Computed values

- Ti3S2Se4 (P-3m1): rVV10 lowest optical phonon at the zone centre (negative if imaginary) 25.31 cm⁻¹
- K₄SiGeP₄ (I222): PBEsol lowest optical phonon at the zone centre (negative if imaginary) 75.89 cm⁻¹, mean electronic relative permittivity 5.910, long-wavelength refractive index (mean over directions) 2.431
- intermetallic Hf₂Au₃Cu (P4mm): PBEsol lowest optical phonon at the zone centre (negative if imaginary) 55.97 cm⁻¹, resistivity from phonons at 300 K (in the basal plane) 56.21 μΩ cm, resistivity from phonons at 300 K (along c) 97.62 μΩ cm, electron-phonon coupling constant λ 0.314, electrons' mean free path at 300 K 5.046 nm
- Au₂ZnGeS₄ (I4̄2m), on the lattice of Ag2ZnGeS4: PET-MAD-S 1.6 (machine-learned potential) lowest optical phonon at the zone centre (negative if imaginary) -64.02 cm⁻¹
- intermetallic LiCaRuGa₃ (R3m): HSE06 lowest optical phonon at the zone centre (negative if imaginary) 113.8 cm⁻¹
- PbSnSTe (C2/m): SevenNet-l3i5 (machine-learned potential) lowest optical phonon at the zone centre (negative if imaginary) -31.89 cm⁻¹
- NaGdSe2 (R-3m), -0.8% biaxial strain in the (0001) plane: PET-OMat-S (machine-learned potential) lowest optical phonon at the zone centre (negative if imaginary) 104.0 cm⁻¹
- Rh3CuNi4 (P4/mmm): PBEsol lowest optical phonon at the zone centre (negative if imaginary) 81.70 cm⁻¹
- barium iron cobalt phosphide (BaFeCoP₂) (I4̄m2): r²SCAN lowest optical phonon at the zone centre (negative if imaginary) 99.03 cm⁻¹
- Cs2CaH2F2 (I4/mmm), at 1 GPa: optB88-vdW lowest optical phonon at the zone centre (negative if imaginary) 56.05 cm⁻¹
- ordered Cs₀.₇₅Rb₀.₂₅Br (Cmmm), +3% uniaxial strain along [001], other dimensions held: r²SCAN lowest optical phonon at the zone centre (negative if imaginary) 24.39 cm⁻¹, mean electronic relative permittivity 2.400, long-wavelength refractive index (mean over directions) 1.549
- intermetallic LaPtAu₂ (I4/mmm): vdW-DF-C09 lowest optical phonon at the zone centre (negative if imaginary) 73.58 cm⁻¹
- strontium aluminum palladium germanide (SrAlPdGe₂) (I4̄m2): PBEsol lowest optical phonon at the zone centre (negative if imaginary) -26.42 cm⁻¹
- magnesium monoxide (R3m): r²SCAN lowest optical phonon at the zone centre (negative if imaginary) 106.9 cm⁻¹
- BaCdCu2Zn (I-4m2): HSE06 lowest optical phonon at the zone centre (negative if imaginary) 76.07 cm⁻¹
- Ta2RuCu (Cmmm): SevenNet-0 (machine-learned potential) (remark: doubtful: it relaxed to a cell whose proportions differ from the given one's by over 8%) lowest optical phonon at the zone centre (negative if imaginary) 39.64 cm⁻¹
- HfSn2Se6 (R-3), +3.6% uniaxial strain along [11-20], other dimensions held: r2SCAN+D3(BJ) lowest optical phonon at the zone centre (negative if imaginary) 26.08 cm⁻¹
- cobalt hafnium silicide (Co₂HfSi₂) (I4/mmm): PBEsol lowest optical phonon at the zone centre (negative if imaginary) 142.7 cm⁻¹
- Ba3PdAs4 (Immm): r²SCAN lowest optical phonon at the zone centre (negative if imaginary) 52.06 cm⁻¹
- aluminum bismuth oxide (AlBiO₃) (C2/m), +2% biaxial strain in the (001) plane, other dimensions held: PBEsol lowest optical phonon at the zone centre (negative if imaginary) 66.82 cm⁻¹
- intermetallic W₂Ru₃Ir₃ (Amm2): PET-OMAD-S (machine-learned potential) lowest optical phonon at the zone centre (negative if imaginary) 104.7 cm⁻¹
- intermetallic Rb₂AuBi (Cmcm): PET-OMat-S (machine-learned potential) lowest optical phonon at the zone centre (negative if imaginary) 24.90 cm⁻¹
- kesterite-type copper zinc tin selenide: r²SCAN lowest optical phonon at the zone centre (negative if imaginary) 60.96 cm⁻¹, mean lattice thermal conductivity at 300 K 7.075 W/(m K), lattice thermal conductivity across the c axis at 300 K 6.937 W/(m K), lattice thermal conductivity along the c axis at 300 K 7.352 W/(m K), mean lattice thermal conductivity at 300 K with a single isotope of each element 7.146 W/(m K) [measured: thermal conductivity 3.2 W/(m K)]
- In₂Ga₃P₂As₃ (Imm2), -2% biaxial strain in the (001) plane: PBEsol lowest optical phonon at the zone centre (negative if imaginary) 46.26 cm⁻¹
- intermetallic HfPdNi (I4mm): PET-OMat-S (machine-learned potential) lowest optical phonon at the zone centre (negative if imaginary) 130.1 cm⁻¹
- intermetallic Zr₂Co₂NiPd (C2/m): HSE06 lowest optical phonon at the zone centre (negative if imaginary) 41.37 cm⁻¹
- ordered Zn₀.₅Hg₀.₅S (Pmn2₁), -0.75% biaxial strain in the (001) plane: r²SCAN lowest optical phonon at the zone centre (negative if imaginary) 10.69 cm⁻¹
- Si₂CN₄ (Aea2), +2.4% uniaxial strain along [100], other dimensions held: PBEsol lowest optical phonon at the zone centre (negative if imaginary) 111.5 cm⁻¹
- intermetallic Ti₂WNi (Fm3̄m): r²SCAN lowest optical phonon at the zone centre (negative if imaginary) 194.3 cm⁻¹
- elemental fluorine (C2/m): PBEsol+D3(BJ) lowest optical phonon at the zone centre (negative if imaginary) 76.14 cm⁻¹
- zinc monoselenide (R3m), +1% biaxial strain in the (0001) plane: r²SCAN lowest optical phonon at the zone centre (negative if imaginary) 44.71 cm⁻¹
- CuSiP2 (I-42d): r²SCAN lowest optical phonon at the zone centre (negative if imaginary) 108.6 cm⁻¹